compound, space group, functional, remark, energy of mixing from PbB2Se4 and PbB2S4 in the I422 structure [meV/atom]
PbB2Se3S, "C2, No. 5", CAM-B3LYP, doubtful: it includes the strain energy of another functional's geometry, 3.129